Simulation summary

[r2SCAN+rVV10] Re_4 on clean rutile TiO₂(110) (remark: depends on the slab's thickness; this method missed its lab check; reactions weren't searched for, so a lower one may exist): energy of a form that breaks surface bonds, relative to the lowest intact form = -0.11 eV
[PBEsol] RuO₂(110)-supported Mg_5 cluster (bare support) (remark: the slab's magnetism may be an artefact; the same calculation in r2SCAN+rVV10 missed its lab check; reactions weren't searched for, so a lower one may exist): energy of a form that breaks surface bonds, relative to the lowest intact form = -0.93 eV